Calculated properties

## amorphous phase of In-Ga-Zn-O with 1:3:2 cation stoichiometry, O atom (bonded to 2 Ga and 1 Zn; 2.93 Å from the defect) at interstitial H (charge -1; as H on metal; nearest metals Ga at 1.5 Å, Zn at 2.6 Å, Ga at 3.0 Å, Ga at 3.0 Å and Ga at 3.1 Å)
HSE06 on r2SCAN geometries results
remark: such values missed their lab check; a learned potential made the glass; usually not the lowest form at this charge
¹⁷O NMR quadrupolar coupling parameter C_Q: 5.09 MHz

## Cu_Al at the Σ5 (210)[001] STGB in L1₂ Al3Sc, solute coverage of one atom per 1.12 nm²
RPBE results
remark: not checked against measurements
Rice-Wang change in cleavage work per impurity atom (negative when embrittling), impurity left in place on cleavage: 0.71 eV

## gaseous GaCl2(NC4H8), name: dichloro(pyrrolidino)gallium
binary-encounter-Bethe (BEB) theory on Hartree-Fock orbitals with an ωB97M-V threshold results
remark: not checked against measurements
total ionisation cross section σ_ion for 10 eV electrons: 0.206 Å²
total ionisation cross section σ_ion for 12 eV electrons: 0.517 Å²
total ionisation cross section σ_ion for 15 eV electrons: 2.29 Å²
total ionisation cross section σ_ion for 20 eV electrons: 6.71 Å²
total ionisation cross section σ_ion for 30 eV electrons: 13.2 Å²
total ionisation cross section σ_ion for 50 eV electrons: 18.8 Å²

## wurtzite-type AlN with magnesium substituted on 8.33% and zirconium on 8.33% of the cation sites, (0001) epitaxial film, -2% biaxial strain, alloy modeled by one Al40Mg4Zr4N48 SQS
LDA results
remark: not checked against measurements
v_L along c at constant D: 10.09 km s⁻¹

## OH/NH-covered β-Si3N4(0001), with 6.0 OH nm⁻² and 6.0 NH nm⁻², reaction O-H* + Ru(EtCp)2 → O-Ru(EtCp)* + EtCpH (Ru(EtCp)2 = bis(ethylcyclopentadienyl)ruthenium) at a full inhibitor layer of (dimethylamino)trimethylsilane (bound by SiMe3(NMe2) + H* → SiC3H9* + C2H7N; 2.0 per nm²), less one molecule per cell,, in-plane cell area 1.50 nm², pressure of the gas 10 Pa
transition-state theory on ωB97M-V//r2SCAN+rVV10 results
remark: not checked against measurements; from a constrained structure, not a true saddle; the slab has a lower form; with estimated vibrations
log10 of the net rate per site in s⁻¹ at 150 °C, ignoring competing reactions: -16.8
log10 of the net rate per site in s⁻¹ at 250 °C, ignoring competing reactions: -12.6
log10 of the net rate per site in s⁻¹ at 350 °C, ignoring competing reactions: -9.7

## a-SiO2 slab with 4.1 surface OH per nm², reaction Mo(cht)(CO)3 → Mo(cht)(CO)2* + CO (Mo(cht)(CO)3 = tricarbonyl(cycloheptatriene)molybdenum) at a full inhibitor layer of (dimethylamino)trimethylsilane (bound by SiMe3(NMe2) + H* → SiC3H9* + C2H7N; 2.8 per nm²), less one molecule per cell,, in-plane cell area 1.45 nm², pressure of the gas 10 Pa
transition-state theory on optB88-vdW//r2SCAN+rVV10 results
remark: not checked against measurements; one patch of a glass that a learned potential made; the slab has a lower form; with estimated vibrations
lg(k_des/s⁻¹) for gaseous product desorption, T = 250 °C: 12.8

## (Sc, Li) co-doped anatase TiO2 (2 Sc_Ti + 2 Li_i in 8 f.u.), relaxed to zero stress, lowest-energy configuration sampled
LDA results
remark: the same calculation in r2SCAN+rVV10 missed its lab check; these methods wrongly put other TiO2 phases below rutile
total energy referenced to the rutile polymorph: -45.4 meV per formula unit

## the reaction Rh(C2H4)(acac)* → Rh(C2H4)* + acac* on Rh(111), acac: acetylacetonate
harmonic transition-state theory on r2SCAN+rVV10//rev-vdW-DF2 results
remark: the same calculation in rev-vdW-DF2 missed its lab check on barriers; the slab's lower magnetic state isn't used
decadic logarithm of the forward rate coefficient in s⁻¹ at 200 °C: 9.6
decadic logarithm of the forward rate coefficient in s⁻¹ at 300 °C: 10.2
decadic logarithm of the forward rate coefficient in s⁻¹ at 400 °C: 10.7
log10(k_rev/s⁻¹) at 300 °C, per site at unit coverages: 10.7

## gas-phase reaction ZnCl(NHiPr) → ZnCl + NHiPr
a collision-limit estimate on ωB97M(2)//PBE0-D3(BJ) results
remark: not checked against measurements
log10 of the upper limit to the high-pressure-limit rate constant (s⁻¹) at 200 °C: -17.2
log10 of the upper limit to the high-pressure-limit rate constant (s⁻¹) at 300 °C: -10.9
log10 of the upper limit to the high-pressure-limit rate constant (s⁻¹) at 400 °C: -6.5

## clean Ru(0001) vs. amorphous HfO2 with 6.7 OH/nm², initial uptake of (cyclopentadienyl)tris(dimethylamido)hafnium after the inhibitor (dimethylamino)trimethylsilane (100 Pa; a layer with a one-molecule gap in each cell wherever it stays), 10 Pa precursor partial pressure
transition-state theory on optB88-vdW//r2SCAN+rVV10 (no better than guessing on published processes) results
remark: r2SCAN+rVV10 missed its lab check on sticking probabilities; first steps on ideal surfaces, not a film's selectivity; one patch of a glass that a learned potential made; the limits are for a further step that takes 1 s or no time; this approach missed its lab check on selectivity; uptake on HfO2 is rough
lower limit of log10 of the uptake-rate ratio Ru(0001)/HfO2 at 150 °C: 0.0
upper end of the range of log10(rate on Ru(0001) / rate on HfO2) for uptake at 150 °C: 4.2

## AlClI2 adsorbate on Al-terminated γ-TiAl (110)
rev-vdW-DF2 results
remark: this method missed its lab check
E_ads (negative if bound): -2.23 eV
reaction energy to form it from solid aluminum and gaseous HCl, HI and H2: -5.03 eV

## cyclo[C(CC)CCHCHCHCH]_ad + O_ad → cyclo[C(CC)CCCHCHCH]_ad + OH_ad on the (10-15) surface of Ru
rev-vdW-DF2 results
d_TS(C-H), breaking bond: 1.52 Å
r(H···O) of the newly forming bond in the transition structure: 1.30 Å
ν_imag of the transition state (magnitude, slab frozen): 1678 1/cm
total net Bader charge of the adsorbed species in the TS geometry: -2.09 e
ZPE correction to the forward barrier: -0.18 eV